Calculated properties

| Compound | Symmetry | System | experimental value | Theory | Result |
|---|---|---|---|---|---|
| SrHg2O3 | #71 | - | - | DFT-r2SCAN | density 9.358 g/cm³; mean distance to the nearest neighbour 2.328 Å; lattice constant a 3.421 Å; lattice constant b 4.636 Å; lattice constant c 12.01 Å; mean distance from the Hg site to its 5 nearest neighbours 2.355 Å |
| BaEu4La | #123 | - | - | DFT-PBEsol | density 6.165 g/cm³; mean distance to the nearest neighbour 3.720 Å; lattice constant a 3.819 Å; lattice constant c 16.32 Å; mean distance from the La site to its 12 nearest neighbours 3.731 Å |
| SiSSe | I212121 | - | SiSSe (phase not stated): density = 2.63 g/cm³ (orthorhombic, shock-synthesised) | DFT-r2SCAN | density 3.159 g/cm³; mean distance to the nearest neighbour 2.190 Å; lattice constant a 5.617 Å; lattice constant b 5.823 Å; lattice constant c 8.944 Å; mean distance from the Si site to its 4 nearest neighbours 2.212 Å |
| Zr2CuP | #38 | - | - | DFT-r2SCAN | density 6.727 g/cm³; mean distance to the nearest neighbour 2.531 Å; lattice constant a 3.669 Å; lattice constant b 3.724 Å; lattice constant c 10.01 Å; mean distance from the Cu site to its 2 nearest neighbours 2.339 Å |
| zinc-blende ZnS | F-43m | +1% uniaxial strain along [001] | unstrained ZnS (sphalerite, F-43m): density = 4.102 g/cm³ (293 K) | DFT-r2SCAN | density 4.125 g/cm³; mean distance to the nearest neighbour 2.336 Å; shortest distance from S to its first shell of neighbours 2.336 Å; longest distance from S to its first shell of neighbours 2.336 Å; mean transverse strain -0.370 % |
| SrNiAuZn | #160 | - | - | DFT-r2SCAN | density 7.896 g/cm³; mean distance to the nearest neighbour 2.650 Å; lattice constant a 4.325 Å; lattice constant c 15.91 Å; mean distance from the Au site to its 6 nearest neighbours 2.611 Å |
| indium(III) telluride | #167 | - | In2Te3 (cubic, F-43m): density = 5.75 g/cm³ (298 K) | DFT-r2SCAN | density 6.204 g/cm³; mean distance to the nearest neighbour 2.928 Å; lattice constant a 7.494 Å; lattice constant c 20.22 Å; mean distance from the In site to its 6 nearest neighbours 2.998 Å |
| zinc-blende tin carbide | #216 | - | - | DFT-r2SCAN | density 6.746 g/cm³; mean distance to the nearest neighbour 2.186 Å; mean distance from C to its 4 nearest neighbours 2.186 Å; mean distance from Sn to its 4 nearest neighbours 2.186 Å |